Ti3MnRh2Ga3 (P-62m); r²SCAN; G-modulus 72.3 GPa; Young's modulus of elasticity 190 GPa; Poisson's ratio 0.32; crystal density 7.86 g cm⁻³; hydrostatic bulk modulus 170 GPa; universal elastic anisotropy index 0.25